According to rev-vdW-DF2, Sn5SbAs6 [Cm, monoclinic] (using the Bi5SbAs6 cell parameters) has a density of states within about 0.4 eV of the Fermi level of 0.447 states/eV per atom.

At the PBEsol level, HfMoVC2 [R3m, rhombohedral] shows a resistivity times mean free path, ρλ (along c) of 18.12 10⁻¹⁶ Ω m².